Calculated properties

## Pb₂SeTe in #129, neutral tellurium-on-selenium antisite defect (TeSe), 32-atom simulation cell
DFT (LDA) results
theoretical gap between filled and empty levels: 0.095 eV

## Ti₃Ni₄Si₄ in #12, manganese dopant on a titanium site (MnTi) (6-fold site), 1-in-9 replacement
hybrid DFT (HSE06) results
remark: doubtful: the moment doesn't fit the electron count, so bands are partly filled on this k-mesh
theoretical gap between filled and empty levels: 0.000 eV
net spin moment of the cell: 3.333 μB
largest spin moment on one atom: 4.004 μB

## MgNiP₂O₇ in #5
DFT (r2SCAN) results
remark: doubtful: two programs disagree under PBEsol
theoretical gap between filled and empty levels: 2.959 eV

## LuScHfO5 in Cmc21, V substituting for Hf, 1 in 4
vdW-DF-C09 results
theoretical gap between filled and empty levels: 0.289 eV

## Rb2BaO2 in C2/m, Cl substituting for O, 1 in 14
hybrid DFT (HSE06) results
remark: doubtful: the run may have ended in a false, metastable or unconverged electronic or spin state
theoretical gap between filled and empty levels: 0.000 eV
net spin moment of the cell: 0.000 μB
largest spin moment on one atom: 0.000 μB

## WMn₂Si in #123, germanium dopant on a silicon site (GeSi), 1-in-8 replacement
HSE12 results
theoretical gap between filled and empty levels: 0.000 eV
largest spin moment on one atom: 0.000 μB

## Hg₇Se₂Te₅ in #8
hybrid DFT (HSE06) results
theoretical gap between filled and empty levels: 0.000 eV

## Sn2Ge2Si3 in Cm, Ga substituting for Si (site 4 of 6), 1 in 18
DFT (PBEsol) results
remark: doubtful: it relaxed to a cell whose proportions differ from the given one's by over 8%
theoretical gap between filled and empty levels: 0.000 eV

## Pb₂CdSnTe₄ in #10, arsenic dopant on a tellurium site (AsTe) (next to 1 Cd, 3 Pb and 2 Sn), 12.5% As substitution
hybrid DFT (HSE06) results
theoretical gap between filled and empty levels: 0.000 eV

## inverse spinel Mg₂TiO₄ in #74, phosphorus dopant on an oxygen site (PO) (next to 3 Mg and 1 Ti), 1-in-16 replacement
B3LYP results
remark: doubtful: the k-mesh, or the interpolation on it, may be too coarse
theoretical gap between filled and empty levels: 0.000 eV

## HgCoC4N4Se4 in P1, O substituting for N, 1 in 8
DD-r²SCANH results
theoretical gap between filled and empty levels: 1.483 eV
net spin moment of the cell: 5 μB
largest spin moment on one atom: 2.580 μB

## rhombohedral perovskite LaGaO₃, vanadium dopant on a lanthanum site, 1-in-6 replacement
PBE0 results
theoretical gap between filled and empty levels: 4.035 eV
net spin moment of the cell: 2 μB
largest spin moment on one atom: 1.618 μB